DFT results

GGA-PBEsol gives Ta2AlN3 in #174 (remark: doubtful) a density of states within about 0.2 eV of the Fermi energy of 0.086 states/eV per atom.